* MoNbAl6 in C2/m: TM magnetic moment 0.07 μB per atom